WC predicts that Ni2TiWZn2 in P-3m1 has a density of states within about 0.2 eV of the Fermi level of 0.434 states/eV per atom.
HSE06 gives Au4InLa in F-43m (on the lattice of LaCu4In) a density of states within about 0.2 eV of the Fermi level of 0.192 states/eV per atom.
WC gives Au2BaMgZn in I-4m2 a density of states within about 0.2 eV of the Fermi level of 0.420 states/eV per atom.
r²SCAN+D3(BJ) gives Au5V3 in Amm2 a density of states within about 0.2 eV of the Fermi level of 0.783 states/eV per atom, a spin polarisation near the Fermi level of 32.65 % and a largest spin moment on one atom of 2.228 μB.
HSE12+SOC gives CuHfZr in P4/mmm (remark: doubtful: the average over energy may be far from the value at the Fermi level itself, and can even change the other way) a density of states within about 0.2 eV of the Fermi level of 0.347 states/eV per atom.
r²SCAN+rVV10 predicts that O2PdRh delafossite has a density of states within about 0.2 eV of the Fermi level of 0.139 states/eV per atom.
v2-sregTM predicts that NbS2Se3Sn3 in P3m1 has a density of states within about 0.2 eV of the Fermi level of 0.340 states/eV per atom.
HSE06 gives Nb2Os in P-3m1 a density of states within about 0.2 eV of the Fermi level of 0.291 states/eV per atom, a shear modulus (Hill average) of 126.1 GPa, a Young's modulus (Hill average) of 326.6 GPa, an elastic constant C11 of 420.6 GPa, an elastic constant C12 of 168.7 GPa and an elastic constant C13 of 199.7 GPa.
PBEsol predicts that Pd6WZn in P4/mmm has a density of states within about 0.2 eV of the Fermi level of 0.368 states/eV per atom, a shear modulus (Hill average) of 93.17 GPa, a Young's modulus (Hill average) of 243.7 GPa, an elastic constant C11 of 307.2 GPa, an elastic constant C12 of 171.3 GPa and an elastic constant C13 of 166.1 GPa.
LDA predicts that MoPV in P-62m (on the lattice of NbVP) has a density of states within about 0.2 eV of the Fermi level of 0.914 states/eV per atom.
r²SCAN+D3(BJ) gives CuRhYZn in F-43m a density of states within about 0.2 eV of the Fermi level of 0.546 states/eV per atom and a mean Fermi velocity of 5.802 10⁵ m/s.
HISS predicts that Ru3AlNi2 in P3m1 has a density of states within about 0.2 eV of the Fermi level of 0.421 states/eV per atom.